compound  functional  remark  result
lone Hf adatom on stepped Pt(111) at the B step (triangular microfacet)  transition-state theory on PBEsol  the same calculation in r2SCAN+rVV10 missed its lab check on barriers; the adatom is metastable, as it's lower once it enters or rearranges the surface; the prefactor is assumed, and may be tenfold off; only a scale, as the barrier is under 3 kT  step-edge exchange rate per path for adatom descent at 100 °C 2e+11 s⁻¹; step-edge exchange rate per path for adatom descent at 250 °C 3.9e+11 s⁻¹; step-edge exchange rate per path for adatom descent at 400 °C 5.8e+11 s⁻¹
isolated Rh adatom at an Bi-alloyed A-type step edge on Rh(111) (Bi in alternate edge sites)  transition-state theory on PBEsol  the same calculation in r2SCAN+rVV10 missed its lab check on barriers; the adatom is metastable, as it's lower once it enters or rearranges the surface; the added element's arrangement is assumed; the prefactor is assumed, and may be tenfold off  step-edge exchange rate per path for adatom descent at 25 °C 1.5e+08 s⁻¹; step-edge exchange rate per path for adatom descent at 100 °C 1.2e+09 s⁻¹; step-edge exchange rate per path for adatom descent at 250 °C 1.2e+10 s⁻¹; step-edge exchange rate per path for adatom descent at 400 °C 4.3e+10 s⁻¹